Calculated properties

| crystal | space group | system | theory | remark | result |
|---|---|---|---|---|---|
| Ag$_4$Al$_3$ | Immm | -1% biaxial strain in the (001) plane | EAM (force field) | doubtful: it relaxed to a cell whose proportions differ from the given one's by over 8% | elastic strain energy 1.652 meV/atom; half-trace of the in-plane stress tensor (compression negative) -1.605 GPa |
| Zn$_3$WN$_4$ | I$\bar{4}$2m | -3% biaxial strain in the (100) plane, other dimensions held | LDA | - | elastic strain energy 27.00 meV/atom; half-trace of the in-plane stress tensor (compression negative) -13.09 GPa |
| CaMgPO$_4$F | C2/c | +2.25% shear strain between [100] and [010] | MACE-MPA-0 (machine-learned potential) | - | elastic strain energy 0.117 meV/atom; shear stress 0.790 GPa |
| ordered InP$_{0.8}$Sb$_{0.2}$ | I$\bar{4}$m2 | -1% biaxial strain in the (001) plane | PBEsol | - | elastic strain energy 1.400 meV/atom; half-trace of the in-plane stress tensor (compression negative) -0.836 GPa |
| CsScS$_2$ | P6$_3$/mmc | -3% uniaxial strain along [1-100] | r²SCAN | - | elastic strain energy 5.813 meV/atom; longitudinal stress in uniaxial tension (+) or compression (−) -2.400 GPa |
| Au3In | Pmmn | +0.75% biaxial strain in the (001) plane | PBEsol | doubtful | elastic strain energy 1.010 meV/atom |
| CdZn3O4 | R3m | -1.6% biaxial strain in the (11-20) plane | Hartree-Fock | - | elastic strain energy 5.029 meV/atom; half-trace of the in-plane stress tensor (compression negative) -3.771 GPa |
| ordered Ga$_{0.5}$Al$_{0.5}$N | P4/nmm | -0.8% biaxial strain in the (001) plane | PBEsol | - | elastic strain energy 1.736 meV/atom; half-trace of the in-plane stress tensor (compression negative) -3.594 GPa |
| alpha-SnSe | - | +1.6% uniaxial strain along [100] | r2SCAN+rVV10 | - | elastic strain energy 0.933 meV/atom; longitudinal stress in uniaxial tension (+) or compression (−) 0.677 GPa |
| Li3AgCl4 | R3m | +2% biaxial strain in the (0001) plane | SevenNet-l3i5 (machine-learned potential) | - | elastic strain energy 1.939 meV/atom; half-trace of the in-plane stress tensor (compression negative) 0.682 GPa |
| Al2AsSb | P3m1 | -1% biaxial strain in the (0001) plane | TM | - | elastic strain energy 2.264 meV/atom; half-trace of the in-plane stress tensor (compression negative) -1.428 GPa |
| CdZnSe2 | P-4m2 | -2% biaxial strain in the (001) plane | Stillinger-Weber (force field) | - | elastic strain energy 6.655 meV/atom; half-trace of the in-plane stress tensor (compression negative) -2.137 GPa |
| rutile HfO2 | P42/mnm | -1% biaxial strain in the (001) plane | PBEsol | - | elastic strain energy 3.226 meV/atom; half-trace of the in-plane stress tensor (compression negative) -3.940 GPa |
| MgCN2 | R-3m | -2% biaxial strain in the (0001) plane | WC | - | elastic strain energy 5.283 meV/atom; half-trace of the in-plane stress tensor (compression negative) -3.764 GPa |
| Bi$_2$O$_2$Se | I4/mmm | +2% biaxial strain in the (100) plane | PBEsol | - | elastic strain energy 6.358 meV/atom; half-trace of the in-plane stress tensor (compression negative) 2.734 GPa |
| Sr2SiF8 | C2/m | +3% uniaxial strain along [001] | TM | - | elastic strain energy 3.672 meV/atom; longitudinal stress in uniaxial tension (+) or compression (−) 3.223 GPa |
| ordered NaIn$_{0.5}$Ga$_{0.5}$H$_2$ | Amm2 | +1.6% uniaxial strain along [001] | r²SCAN | - | elastic strain energy 0.492 meV/atom; longitudinal stress in uniaxial tension (+) or compression (−) 0.609 GPa |
| AgC$_2$N$_3$ | Pnma | +2% biaxial strain in the (001) plane | r2SCAN+rVV10+SOC | - | elastic strain energy 1.133 meV/atom; half-trace of the in-plane stress tensor (compression negative) 0.650 GPa |
| hawleyite (CdS) | - | -1% uniaxial strain along [001] | Stillinger-Weber (force field) | - | elastic strain energy 0.689 meV/atom; longitudinal stress in uniaxial tension (+) or compression (−) -0.887 GPa |
| ordered Zn$_{0.5}$Cd$_{0.25}$Hg$_{0.25}$S$_{0.75}$Se$_{0.25}$ | Pm | +2.4% biaxial strain in the (001) plane | PET-OMAD-S (machine-learned potential) | - | elastic strain energy 7.815 meV/atom; half-trace of the in-plane stress tensor (compression negative) 2.278 GPa |
| TiSi2-type RuAl$_2$ | - | -3% biaxial strain in the (001) plane | N12-SX | - | elastic strain energy 36.80 meV/atom; half-trace of the in-plane stress tensor (compression negative) -15.25 GPa |
| GeSi3 | I-42d | -3% uniaxial strain along [100] | GFN1-xTB (tight binding) | - | elastic strain energy 5.264 meV/atom; longitudinal stress in uniaxial tension (+) or compression (−) -2.428 GPa |
| Ta$_3$Pd$_2$ | I4/mmm | +2% biaxial strain in the (001) plane | HSE06 | doubtful | elastic strain energy 12.29 meV/atom |
| Cu$_2$CdSiSTe$_2$Se | Cm | +2.4% shear strain between [100] and [010] | r²SCAN | - | elastic strain energy 0.693 meV/atom; shear stress 0.383 GPa |
| ordered In$_{0.75}$Ga$_{0.25}$P$_{0.5}$Sb$_{0.5}$ | C2 | +2% biaxial strain in the (100) plane | MACE-MPA-0 (machine-learned potential) | - | elastic strain energy 4.363 meV/atom; half-trace of the in-plane stress tensor (compression negative) 1.183 GPa |
| ZnTe | P6422 | +1.5% uniaxial strain along [0001] | LAK | - | elastic strain energy 1.405 meV/atom; longitudinal stress in uniaxial tension (+) or compression (−) 1.108 GPa |
| In$_2$GaP$_3$ | I$\bar{4}$m2 | -2.25% biaxial strain in the (001) plane | LDA | - | elastic strain energy 8.534 meV/atom; half-trace of the in-plane stress tensor (compression negative) -2.595 GPa |
| B2NP | Pmc21 | +3.6% biaxial strain in the (001) plane | GFN1-xTB (tight binding) | - | elastic strain energy 39.25 meV/atom; half-trace of the in-plane stress tensor (compression negative) 18.36 GPa |
| InAl5As3P3 | P3m1 | -1% biaxial strain in the (0001) plane | r2SCAN+D3(BJ) | - | elastic strain energy 2.584 meV/atom; half-trace of the in-plane stress tensor (compression negative) -1.839 GPa |
| NbAs$_2$ | C2/m | +1% biaxial strain in the (001) plane | optB86b-vdW | - | elastic strain energy 3.161 meV/atom; half-trace of the in-plane stress tensor (compression negative) 2.714 GPa |
| TeSe$_2$ | C2/m | +2% uniaxial strain along [001], other dimensions held | r2SCAN+D4 | - | elastic strain energy 2.351 meV/atom; longitudinal stress in uniaxial tension (+) or compression (−) 1.414 GPa |
| TlSe-type InGaTe2 | I4/mcm | +1% biaxial strain in the (110) plane | PET-MAD-S 1.6 (machine-learned potential) | - | elastic strain energy 0.890 meV/atom; half-trace of the in-plane stress tensor (compression negative) 0.450 GPa |